B1-phase GaN with Zn occupying 16.7% and Zr occupying 16.7% of cation sites, zero pressure, one Ga32Zn8Zr8N48 SQS / PBEsol (remark: the same calculation in r2SCAN+rVV10 missed its lab check) / energy difference from the wurtzite phase, E − E_wurtzite 498.0 meV per formula unit
α-In2Se3 bilayer whose upper layer (4-fold side up) shifts laterally from BaCcB to CbAaC over an AbBcA lower layer (4-fold side down), -2% equibiaxial strain, bottom-up stacking notation, uppercase anions / LDA (remark: not checked against measurements; a layer's own planes slip at some shifts, so it may keep its form only by symmetry; the LDA lacks long-range dispersion) / layer-layer binding energy 11.08 meV/Å^2
amorphous In-Ga-Zn oxide (In:Ga:Zn = 1:1:2), Zn atom (bonded to 4 O; 3.60 Å from the defect) at an O vacancy holding two H (charge +2; as one H on metal and a hydroxyl; the missing O was bonded to 2 In and 2 Zn; nearest metals In at 2.0 Å, Zn at 2.5 Å, In at 2.8 Å, Zn at 3.1 Å and Zn at 3.5 Å) / LAK on r2SCAN geometries (remark: such values missed their lab check; a learned potential made the glass) / electric quadrupole interaction constant C_Q(⁶⁷Zn) 20.1 MHz
gaseous tetrakis(ethylmethylamido)titanium (Ti(NEtMe)4), N atom (bonded to 2 C and Ti; one of 4 alike), single molecule in vacuum / r2SCAN+rVV10 / nitrogen–carbon bond length 1.45 Å / nitrogen–titanium bond length 1.91 Å
the gas-phase ion-pair formation e⁻ + SnH2(OMe) → SnH2⁻ + OCH3⁺ (rearranged) + e⁻ / ωB97M-V//ωB97X-D3(BJ) (remark: not checked against measurements) / thermochemical threshold at 0 K 8.16 eV
low-density a-InGaZnO4 model with ρ = 5.24 g·cm⁻³, In atom (bonded to 5 O; 3.92 Å from the defect) at an O vacancy (charge +2; the missing O was bonded to 2 Ga and 1 Zn; nearest metals Zn at 2.3 Å, Ga at 2.5 Å, Ga at 2.7 Å, In at 3.3 Å and Ga at 3.8 Å) / LAK on r2SCAN geometries (remark: such values missed their lab check, which had only other elements; a learned potential made the glass; includes a lasting rearrangement of the glass) / ¹¹⁵In nuclear quadrupole coupling constant (C_Q) 269 MHz
monoclinic HfO2 (P21/c), N on O's site next to interstitial H, on the O site with 3 Hf neighbours at a mean 2.08 Å, net spin 0 μB at charge +2 and 1 μB at charge +1 / r2SCAN (remark: one charge is never the lowest (negative U); one vibration describes it poorly; such values missed their lab check) / 1D effective phonon energy ħΩ, charge +2, +2/+1 CCD 72 meV / 1D effective phonon energy ħΩ, charge +1, +2/+1 CCD 32 meV
gaseous WF6(NHMe2), name: (dimethylamine)hexafluorotungsten / ωB97X-D3(BJ) / largest ∠F–W–N 142 degrees
single Ru adatom on Cr-substituted Mo(110) (Cr in 1/4 of the top layer) / PBEsol (remark: the same calculation in r2SCAN+rVV10 missed its lab check on metal adatoms; the added element's arrangement is assumed) / energy change on adsorbing an isolated atom on the surface (negative if bound) -7.469 eV
low-cristobalite SiO2(101) (single-silanol coverage: 4.9 nm⁻²), band of the antisymmetric deformation of CH3 bonded to N (the lower in wavenumber of 2 such; one mode per cell) at the reacting site after the step O-Hf(C5H5)(NMe2)2* → O-HfH(C5H5)(NMe2)* + MeN=CH2 (earlier: HfCp(NMe2)3 binds at O-H and loses NMe2 as HNMe2), computational cell 1.6 nm² in area / rev-vdW-DF2 (remark: not checked against measurements; the product may have lower forms) / surface-normal component of the infrared intensity per cell 0.3 km/mol
O-doped asymmetric (10 -6 -4 1)/(8 -6 -2 -9) grain boundary (70°) in hcp Ru, lowest-energy configuration from the search, coverage 7.94 nm⁻² / r2SCAN (remark: the solute changed the boundary's structure) / minimum O-Ru distance 1.98 Å / average atoms-in-molecules (AIM) charge of the O solutes -0.97 e / mean Voronoi volume of the oxygen solutes 11.7 Å³
TiC (Fm-3m), Co migration by the vacancy mechanism, on Ti's site, paired with a vacancy of Ti, rich limits set by the pure elements or spontaneous vacancies, ignoring other compounds / PBEsol on r2SCAN geometries (remark: the same calculation in r2SCAN missed its lab check; an upper bound; a lower path may be missing; diffusion in real samples may be far faster) / E_a for diffusion, equilibrium c_v, Ti-rich 9.50 eV / E_a for diffusion, equilibrium c_v, C-rich 8.83 eV
an isolated pair of neutral Ar and Rb atoms, lowest electronic state found, relative to the separate atoms / scalar-relativistic LDA (remark: not checked against measurements) / interatomic potential at 0.5 Å 1259.5 eV / interatomic potential at 0.6 Å 721.9 eV / interatomic potential at 0.7 Å 453.7 eV / interatomic potential at 0.8 Å 300.4 eV / interatomic potential at 0.9 Å 202.5 eV / interatomic potential at 1 Å 136.7 eV
diamond cubic Si (Fd-3m, #227), Cr interstitial defect, total magnetization (μB): 5 for q = +1, 4 for q = 0 / DD-r2SCAN / mass-weighted lattice relaxation ΔQ between the +1 and 0 charge states 0.54 amu^½ Å / max. atomic displacement, +1/0 0.03 Å
amorphous phase of In-Ga-Zn-O with 1:3:6 cation stoichiometry, O atom (of those within 4 Å) whose 1s level changes most at an O vacancy (charge 0) / r2SCAN with half a core hole (remark: such values missed their lab check; a learned potential made the glass; some sites may ionize in a larger cell; some sites include a lasting rearrangement of the glass) / O K-edge absorption centroid shift relative to the same atom without the defect, averaged over 17 sites -0.11 eV / lowest value over 17 sites of the oxygen K-edge X-ray absorption centroid shift, referenced to the same atom without the defect -0.34 eV / ΔE_centroid (O K-edge XAS, same atom with defect minus without, max over 17 sites) 0.15 eV / variability (1 SD) of the shift in the intensity-weighted mean energy of the O K-edge absorption across 17 sites 0.15 eV / defect-induced shift of the O K-edge XANES centroid for the same atom (mean of the 3 sites with 2 Ga + 1 Zn coordination) -0.05 eV / defect-induced shift of the O K-edge XANES centroid for the same atom (mean of the 6 sites with 1 Ga + 3 Zn coordination) -0.16 eV
m-ZrO2, Cu dopant on a Zr site, charge +2, spin 3/2, about C1 symmetry, nucleus: Cu with 4 O at 1.80 to 1.84 Å, part of the defect, 1.84 Å from the atom with the most spin / PBEsol on HSE06 geometries (remark: not checked against measurements; a lower, rearranged state exists; the ground state is unsure) / ⁶³Cu quadrupole coupling constant C_Q 66.0 MHz
(CH3)3CNH2* dissociation to CH3C(CH2)(CH3)NH2* + H* on F/Ir(111) with 11.6 F atoms/nm², slab area 1.03 × 10⁻¹⁴ cm² per cell / harmonic transition-state theory on RPBE//rev-vdW-DF2 (remark: may be too fast, as any rise to the separated fragments isn't counted) / log10 k_fwd (s⁻¹) at 200 °C 7.2 / log10 k_fwd (s⁻¹) at 300 °C 8.1 / log10 k_fwd (s⁻¹) at 400 °C 8.8
freestanding Hf0.5Zr0.5O2 membrane with (101) faces and 8 cation layers, derived from the polar oIII polymorph (Pca2_1), polar c axis, layer-by-layer Hf/Zr ordering, 1 adsorbed H2O per face per 37 Å² surface unit cell / one-shot HSE06 on r2SCAN+rVV10 orbitals and geometries (remark: not checked against measurements; includes the effect of the field from its faces' net charge; it may have no barrier to the lower form; only metastable) / surface excess energy per unit area relative to the parent crystal and gaseous H2O at 0 K, averaged over both sides 0.828 J m⁻² / energy measured from the monoclinic (P21/c) bulk and a reservoir of free H2O at 0 K 304.0 meV per cation
a-Si3N4 surface bearing 4.3 NH2 groups and 4.3 NH groups per nm², HfI4 adsorbed on a full inhibitor layer of acetylacetone (enol) (bound by Hacac + NH2* → C5H7O2* + NH3; 3.4 per nm²), less one molecule per cell,, supercell area 1.16 nm², p_gas = 10 Pa / transition-state theory on optB88-vdW//r2SCAN+rVV10 (remark: not checked against measurements; one patch of a glass that a learned potential made; the slab has a lower form; with estimated vibrations) / common logarithm of the fraction of sites occupied by the intact molecule at equilibrium at 250 °C, disregarding reactions 0.0
C-type Dy2O3, Mg interstitial defect / r2SCAN (remark: this charge state isn't settled) / nearest-neighbor Mg-O distance (charge state -1) 2.08 Å
Rh(CH2CCH2) on Si-terminated MnP-type RhSi(011), axes b < a < c / rev-vdW-DF2 / nearest-neighbour Rh_ads–Si_surf distance 2.24 Å / shortest bond from adsorbate Rh to surface Rh 2.71 Å / nearest-neighbour C_ads–Si_surf distance 1.92 Å / nearest-neighbour C_ads–Rh_surf distance 2.26 Å / length of the longest C-H bond within the adsorbed species 1.11 Å / longest C-C bond length in the adsorbate 1.53 Å
BN (F-43m), Zr migration by the interstitial mechanism, path: the lowest for long-range travel, charge +2 / PBEsol (remark: not checked against measurements) / diffusion barrier 3.10 eV / ΔV_m (> 0 if the migration barrier rises under compression) -1.9 Å³ / dE_m/dε for in-plane biaxial strain, (001) plane (ε > 0 in tension, min. over orientations) -44 meV/% / highest slope of migration energy vs. tensile biaxial strain in the (001) plane among hop orientations 165 meV/% / minimum strain derivative of the migration barrier over orientations, uniaxial stress along [110] (tensile strain positive) -100 meV/% / largest (most positive) strain coefficient of the migration energy among orientations, under uniaxial tension along [110] 116 meV/%
the gas-phase ion-pair formation e⁻ + SiF3(OSiMe3) → SiF2(OSiMe3)⁺ (rearranged) + F⁻ + e⁻ / ωB97M-V//ωB97X-D3(BJ) (remark: not checked against measurements) / thermochemical threshold at 0 K 9.54 eV
Hf(OiPr)4 adsorbed on bare Cu(111), non-dissociative adsorption, θ = 0.67 nm⁻² / r2SCAN+rVV10 (remark: this method missed its lab check; counts from the monomer, though the vapour can be largely dimers) / electronic adsorption energy ΔE_ads, exothermic negative -2.00 eV
gaseous Sc(SH)⁺, doublet, cation of: (sulfanyl)scandium / ωB97X-D3(BJ) / energy of zero-point vibrations 0.223 eV
gas-phase DEA reaction ReO3Cl + e⁻ → ReO3 + Cl⁻ / CCSD(T)//ωB97X-D3(BJ) (remark: not checked against measurements; some of this molecule's thresholds have a large triples correction) / thermochemical threshold at 0 K 0.63 eV
the reaction CH3C(C)C(CH)CH3* → CH3C(C)C(C)CH3* + H* on Ru/Si-terminated CsCl-type RuSi(110) / optB88-vdW//rev-vdW-DF2 (remark: not checked against measurements) / reaction energy for separately adsorbed reactants and products 0.02 eV
second transition state in the aqueous cleavage of the Si-H bond of Si(OH)2F-H by HF, 3 further explicit waters, etchant at 1 mol/L, associative path; at this point: Si-H breaks and H transfer / B3LYP-D4/C-PCM / d(Si–H) for the bond to the leaving group 1.719 Å / abs(ν_imag) 639 cm⁻¹
amorphous phase of In-Ga-Zn-O with 3:1:2 cation stoichiometry, O atom (bonded to 3 In and 1 Ga at 1.99 to 2.36 Å), undefected host, quenched structure no. 6 / HSE06 on r2SCAN geometries (remark: such values missed their lab check; a learned potential made the glass) / C_Q(¹⁷O) -3.43 MHz
rutile TiO2 with 1.7 substitutions per nm² (2 Br for one O) on its originally clean (110) facet, reaction O(surface) + 2 HBr(g) → 2 Br(surface) + H2O(g), periodic surface cell, 1.15 nm² in area / RPA@PBEsol//r2SCAN+rVV10 (remark: not checked against measurements; a rebuilt layer, which a real surface needn't reach; sensitive to the slab's thickness) / average ΔE of reaction over the coverage range from zero to the present coverage -1.12 eV
(0001)-oriented α-Al2O3 with its surface hydroxylated to 15.3 bridging OH per nm², Ta atom (bonded to 5 Cl, and to O of the surface) of intact adsorbed TaCl5, surface coverage 0.73 nm⁻² / PBEsol ΔSCF on r2SCAN+rVV10 geometries (remark: not checked against measurements; a bond of the surface opens; less sure, as electrons probably drifted into a level that the hole pulls down; less sure for a transition metal in a compound) / Ta 4f7/2 CLS relative to Ta coordinated to 5 Cl in an isolated TaCl5 molecule -2.58 eV
an isolated pair of neutral Al and Si atoms, lowest electronic state found, relative to the separate atoms / scalar-relativistic LDA (remark: not checked against measurements) / interatomic potential at 0.4 Å 877.2 eV / interatomic potential at 0.45 Å 676.8 eV / interatomic potential at 0.5 Å 523.6 eV / interatomic potential at 0.6 Å 295.7 eV / interatomic potential at 0.7 Å 173.9 eV / interatomic potential at 0.8 Å 108.0 eV